Calculated properties

Within HSE06 on r²SCAN geometries, interstitial Ni in amorphous InGaZnO4 (q = +2, midgap Fermi level, mean over the most stable site in each supercell) (remark: not checked against measurements; a learned potential made the glass) is found to have a solution energy (atomic Ni reference) of -6.20 eV. Within r²SCAN+rVV10, the band of the bend of NH bonded to C and Hf (mixed with the symmetric Hf-O stretch of OH bonded to two Hf; skeletal bend at OH bonded to two Hf; the lower in wavenumber of 2 such; one mode per cell) at the reacting site after the step OH* + aniline → NHPh* + H2O on hydroxylated monoclinic HfO2(-111) slab carrying 2.3 bridging and 2.3 terminal OH groups per square nanometer (1.3 nm² per periodic cell) (remark: such values missed their lab check in r2SCAN+rVV10; the product may have lower forms; less sure, as it couples to atoms that were held) is found to have a harmonic normal-mode frequency of 456 cm^-1. A surface O atom (bonded to H and 2 La, and to Ti of the adsorbate; 0.1 Å above the adsorbate-free surface's top heavy atom) beside the adsorbed product of the step O-Ti(NMe2)3* + H2O → O-Ti(NMe2)2(OH)* + HNMe2 (earlier: Ti(NMe2)4 binds at O-H and loses NMe2 as HNMe2) on hydroxylated (0001) surface of hexagonal La2O3 with 10.0 OH groups per nm² (surface coverage 0.83 nm⁻²) was studied in r²SCAN on r²SCAN+rVV10 geometries (remark: one of several forms of this termination; the surface is metastable, as it has a lower form; the product may have lower forms), where its ground-state q_Bader(O) equals -1.31 e. 2H-MoTe2:Sb (P63/mmc, [Sb] = 2.6×10²⁰ cm⁻³, 1% of Te sites) (ordered uncharged dopants in a bulk layered crystal, r2SCAN+rVV10-optimized lattice of the undoped material, spin-orbit effects ignored) was studied in LAK on r²SCAN+rVV10 geometries (remark: not checked against measurements), where its energy of the conduction valley at K relative to the band edge in the undoped host equals 0.171 eV, its doped-minus-undoped energy of the conduction valley at K relative to the conduction band edge equals 0.000 eV, its Ev − Ev,K (undoped host) equals 0.025 eV and its change on doping in the depth of the valence valley at K below the valence band edge equals 0.010 eV. Within r²SCAN+rVV10, the band of the bend of OH bonded to Si (the 3rd highest in wavenumber of 3 such; one mode per cell) at the reacting site before the step Ge-O-H* + Hf(NMe2)4 → Ge-O-Hf(NMe2)3* + HNMe2 (earlier: GeCl4 binds at O-H and loses Cl as HCl, then H2O replaces the grafted group's Cl with OH, releasing HCl (three times)) on OH-terminated α-cristobalite SiO2(101) with 4.9 single Si-OH groups per nm² (1.6 nm² per periodic cell) (remark: such values missed their lab check in r2SCAN+rVV10) is found to have a harmonic normal-mode frequency of 958 cm^-1. Be on Si's site next to P on Si's site in 4H-SiC [P63mc] (4H polytype, charge -1, on the Si site with 4 C at 1.88 to 1.89 Å and the Si site with 4 C at 1.89 to 1.90 Å, atom: C with 1 P at 1.76 Å, 2 Si at 1.87 Å and 1 Be at 1.97 Å, 1.8 Å from the defect) was studied in PBEsol ΔSCF on r²SCAN geometries (remark: such values missed their lab check), where its C 1s binding energy shift with respect to the corresponding site in the pristine bulk equals -0.49 eV and its C 1s XPS chemical shift vs. the mean of all carbon sites in the defect-free crystal equals -0.51 eV. Within HSE06 on r²SCAN geometries, an O atom (bonded to 2 Ga and 1 Zn; 2.89 Å from the defect) at an O vacancy holding two H (charge +2; as one H on metal and a hydroxyl; the missing O was bonded to 3 Ga; nearest metals Ga at 1.9 Å, Ga at 2.0 Å, Ga at 2.1 Å, Zn at 3.0 Å and Ga at 3.1 Å) in amorphous oxide of Ga and Zn in the atomic ratio 5:1 (remark: such values missed their lab check; a learned potential made the glass) is found to have a ¹⁷O quadrupolar coupling constant C_Q of 6.47 MHz. Al substituting for Mo at the coincidence interface of tetragonal MoSi2(110) with Ti(0001) (one solute atom per 0.71 nm², matched at 4:9 surface cells, rotated by 0.1°, Ti strained by 2.8% and 2.5%) was studied in RPBE (remark: the same calculation in r2SCAN missed its lab check; an idealized interface, with no sites tried inside the Ti; the conductor would break within itself first), where its Rice-Wang embrittlement energy per solute atom, signed negative for embrittlers and positive for cohesion enhancers, solute ending up on the MoSi2 fracture surface equals -0.64 eV.